{"compound": "amorphous InGaZnO4 with 6.9 OH groups/nm²", "system": "C atom (in C5HF6O2; bonded to 3 F and C; one of 2 alike) of reacted hexafluoroacetylacetone (enol) (split into C5HF6O2 (on Ga) and H (on O)), adsorbed at an areal density of 0.86/nm²", "method": "HSE06 ΔSCF on r²SCAN+rVV10 geometries", "remark": "its lab check passed, but had no case like this; one small patch, and a learned potential made the glass; the surface is metastable, as it has a lower form; other products may be lower; less sure, as electrons probably drifted into a level that the hole pulls down", "C 1s XPS binding energy referred to the vacuum level of the surface before adsorption and calibrated to a single measured peak [eV]": 297.89}